Calculated properties

With PET-OMAD-S (machine-learned potential), we obtain for monoclinic InGa₃NAs₃ [Cm] an atomic volume of 21 Å³/atom. Calculations on hexagonal NaCaAt₃ [P6₃/mmc] (P = 1 GPa) with r2SCAN (remark: without LO-TO splitting) yield a highest-frequency Γ mode without LO–TO splitting of 246 1/cm.